{"compound": "orthorhombic Ag3Sn", "space_group": "Pmmn", "system": "D0a, b < c < a, uniaxial tension along [100], other stresses relaxed", "method": "r2SCAN meta-GGA", "length of the most stretched Ag–Ag bond at 9.3% tensile strain [angstrom]": 3.298, "length of the most stretched Ag–Ag bond at 10% tensile strain [angstrom]": 3.323, "length of the most stretched Ag–Ag bond at 12.5% tensile strain [angstrom]": 3.399}